{"compound": "NiSe2O5", "space_group": "C2/c", "system": "neutral O vacancy (site 2 of 3), 32-atom cell, from the pure elements", "method": "GGA-PBEsol", "remark": "doubtful: the cell isn't fully relaxed", "formation energy E_f [eV]": 2.46}
{"compound": "Ni2CuIn", "space_group": "I4/mmm, No. 139", "method": "SevenNet-0 (machine-learned potential)", "remark": "without LO-TO splitting", "top zone-centre optical mode [1/cm]": 231}
{"compound": "MoRu", "space_group": "C2, No. 5", "method": "r²SCAN", "density of states within about 0.2 eV of the Fermi energy [states/eV per atom]": 0.919}
{"compound": "SbTeBr", "space_group": "P3m1, No. 156", "system": "isolated sheet, 3 layers", "method": "rVV10", "cleavage energy E_cl [J/m2]": 0.49}
{"compound": "Ag8In", "space_group": "I4/mmm, No. 139", "system": "(100) slab, 13.0 Å film", "method": "r²SCAN", "average nearest-neighbour interatomic distance [angstrom]": 2.858, "slab thickness between the outermost nuclei [angstrom]": 11.46, "smallest interatomic separation [angstrom]": 2.807}
{"compound": "TaW3S8", "space_group": "Imm2, No. 44", "system": "neutral missing W atom (site 1 of 2), 24-atom cell, from the pure elements", "method": "optB88-vdW", "remark": "doubtful: it includes the strain energy of another functional's geometry", "formation energy E_f [eV]": 5.74}
{"compound": "A15 trichromium silicide", "system": "Nb-on-Cr substitution, 1 in 24", "method": "r²SCAN", "substitution energy [eV]": 0.35}
{"compound": "LaPtPdGa2", "space_group": "P4/nmm, No. 129", "system": "(100) slab, 6.5 Å film", "method": "r²SCAN", "density of states within about 0.2 eV of the Fermi energy [states/eV per atom]": 0.517}